Computed values

With PBEsol, we obtain for ordered Mg0.75Cd0.25Se (space group Cmmm) (remark: doubtful) a mean electronic relative permittivity of 7.748, a mean lattice thermal conductivity at 300 K of 3.160 W/(m K), a mean lattice thermal conductivity at 300 K with a single isotope of each element of 3.190 W/(m K) and a long-wavelength refractive index (mean over directions) of 2.784.

With PBEsol, we obtain for BaAg2S2 (space group P-3m1) (remark: doubtful) a mean electronic relative permittivity of 7.948 and a long-wavelength refractive index (mean over directions) of 2.819.